DFT results

formula; case; method; remark; surface stress along the cell's 5.21 Å edge (positive if tensile) [N/m]; surface stress perpendicular to the cell's 5.21 Å edge (positive if tensile) [N/m]; magnitude of the shear surface stress along the cell's 5.21 Å edge [N/m]
substrate-free Hf0.5Zr0.5O2 film 6 cation layers thick, cut parallel to the (100) plane of the monoclinic P21/c crystal; Hf/Zr in alternate layers, double-sided adsorption, 2 NH3 per side, cell area 27 Å²; r²SCAN+rVV10; not checked against measurements; -0.48; 0.32; 0.00